| crystal | symmetry | system | theory | remark | result |
|---|---|---|---|---|---|
| LaOs₂Si₂ (lanthanum osmium silicide) | I4/mmm | - | DFT (PBEsol) | not checked against measurements | ρλ along the a axis at constant λ 19.6 ×10⁻¹⁶ Ω m²; resistivity–mean free path product for transport along c, constant-λ approximation 9.00 ×10⁻¹⁶ Ω m²; direction-averaged ρ₀λ product (constant mean free path approximation) 14.1 ×10⁻¹⁶ Ω m² |
| Nb2SnC MAX phase | P63/mmc | - | HSE06 hybrid DFT | not checked against measurements | ρλ along the a axis at constant λ 10.0 ×10⁻¹⁶ Ω m²; resistivity–mean free path product for transport along c, constant-λ approximation 18.4 ×10⁻¹⁶ Ω m²; direction-averaged ρ₀λ product (constant mean free path approximation) 11.8 ×10⁻¹⁶ Ω m² |
| B2 RhAl | Pm-3m | - | LAK | not checked against measurements | ρ₀ × λ, isotropic constant electron mean free path 18.0 ×10⁻¹⁶ Ω m² |
| HfTe₃ (hafnium telluride) | P2₁/m | after r2SCAN structural relaxation, unit cell with b < a < c | HSE06 hybrid DFT | without dispersion, so weakly bound layers or chains may lie too far apart | constant-mean-free-path ρλ (harmonic mean over the three principal axes) 38.9 ×10⁻¹⁶ Ω m² |
| MnP-type RhSb | - | after r2SCAN structural relaxation, unit cell with b < a < c | r2SCAN + SOC | - | ρλ along the a axis at constant λ 22.3 ×10⁻¹⁶ Ω m²; b-axis ρ₀λ figure of merit in the constant-mean-free-path approximation 20.7 ×10⁻¹⁶ Ω m²; resistivity–mean free path product for transport along c, constant-λ approximation 21.7 ×10⁻¹⁶ Ω m²; constant-mean-free-path ρλ (harmonic mean over the three principal axes) 21.5 ×10⁻¹⁶ Ω m² |
| MoSi2-type Ni₂Ta | - | r²SCAN geometry | LAK | the lattice has imaginary phonons at 295 K in one or more functionals | ρλ along the a axis at constant λ 12.5 ×10⁻¹⁶ Ω m²; resistivity–mean free path product for transport along c, constant-λ approximation 19.0 ×10⁻¹⁶ Ω m²; constant-mean-free-path ρλ (harmonic mean over the three principal axes) 14.1 ×10⁻¹⁶ Ω m² |
| Li₃Pd intermetallic | Fm3̄m | r²SCAN geometry | DFT (PBEsol) | - | ρ₀ × λ, isotropic constant electron mean free path 13.1 ×10⁻¹⁶ Ω m² |
| ordered Mg₀.₅Zn₀.₅Ag | Fm3̄m | - | HSE06 hybrid DFT | not checked against measurements | ρ₀ × λ, isotropic constant electron mean free path 8.77 ×10⁻¹⁶ Ω m² |
| TiOsGe (titanium osmium germanide) | Ima2 | r²SCAN meta-GGA geometry, axes labelled b, a, c from longest to shortest | r2SCAN + SOC | - | ρλ along the a axis at constant λ 31.1 ×10⁻¹⁶ Ω m²; b-axis ρ₀λ figure of merit in the constant-mean-free-path approximation 73.7 ×10⁻¹⁶ Ω m²; resistivity–mean free path product for transport along c, constant-λ approximation 66.5 ×10⁻¹⁶ Ω m²; constant-mean-free-path ρλ (harmonic mean over the three principal axes) 49.4 ×10⁻¹⁶ Ω m² |
| Y₂MgCu₂ intermetallic | P4/mbm | r²SCAN geometry | LAK | - | ρλ along the a axis at constant λ 12.5 ×10⁻¹⁶ Ω m²; resistivity–mean free path product for transport along c, constant-λ approximation 10.1 ×10⁻¹⁶ Ω m²; constant-mean-free-path ρλ (harmonic mean over the three principal axes) 11.6 ×10⁻¹⁶ Ω m² |
| La₄Al₅Br₂ (lanthanum aluminum bromide) | Cmmm | r²SCAN meta-GGA geometry, axes labelled b, a, c from longest to shortest | r2SCAN meta-GGA | - | ρλ along the a axis at constant λ 67.7 ×10⁻¹⁶ Ω m²; b-axis ρ₀λ figure of merit in the constant-mean-free-path approximation 59.0 ×10⁻¹⁶ Ω m²; resistivity–mean free path product for transport along c, constant-λ approximation 33.4 ×10⁻¹⁶ Ω m²; constant-mean-free-path ρλ (harmonic mean over the three principal axes) 48.7 ×10⁻¹⁶ Ω m² |
| Rh₃Te₂ (rhodium telluride) | Cmcm | DFT-r2SCAN optimised structure, a_0 < c_0 < b_0 | r2SCAN + SOC | - | ρλ along the a axis at constant λ 10.6 ×10⁻¹⁶ Ω m²; b-axis ρ₀λ figure of merit in the constant-mean-free-path approximation 24.2 ×10⁻¹⁶ Ω m²; resistivity–mean free path product for transport along c, constant-λ approximation 26.5 ×10⁻¹⁶ Ω m²; constant-mean-free-path ρλ (harmonic mean over the three principal axes) 17.3 ×10⁻¹⁶ Ω m² |
| YCuSb2 | P4/nmm | r2SCAN structure | LAK | - | ρλ along the a axis at constant λ 14.4 ×10⁻¹⁶ Ω m²; resistivity–mean free path product for transport along c, constant-λ approximation 54.3 ×10⁻¹⁶ Ω m²; constant-mean-free-path ρλ (harmonic mean over the three principal axes) 19.1 ×10⁻¹⁶ Ω m² |
| Ni5Al3 | Cmmm | r2SCAN structure, axes c < a < b | DFT (PBEsol) | - | ρλ along the a axis at constant λ 11.1 ×10⁻¹⁶ Ω m²; b-axis ρ₀λ figure of merit in the constant-mean-free-path approximation 17.1 ×10⁻¹⁶ Ω m²; resistivity–mean free path product for transport along c, constant-λ approximation 10.8 ×10⁻¹⁶ Ω m²; constant-mean-free-path ρλ (harmonic mean over the three principal axes) 12.4 ×10⁻¹⁶ Ω m² |
| Pd₂In₃ intermetallic | P3̄m1 | - | TASK | not checked against measurements | ρλ along the a axis at constant λ 13.3 ×10⁻¹⁶ Ω m²; resistivity–mean free path product for transport along c, constant-λ approximation 19.4 ×10⁻¹⁶ Ω m²; direction-averaged ρ₀λ product (constant mean free path approximation) 14.8 ×10⁻¹⁶ Ω m² |
| La₃Ir₂ intermetallic | R3̄ | r²SCAN geometry | LAK | the structure isn't fully relaxed | ρλ along the a axis at constant λ 27.8 ×10⁻¹⁶ Ω m²; resistivity–mean free path product for transport along c, constant-λ approximation 33.9 ×10⁻¹⁶ Ω m²; constant-mean-free-path ρλ (harmonic mean over the three principal axes) 29.5 ×10⁻¹⁶ Ω m² |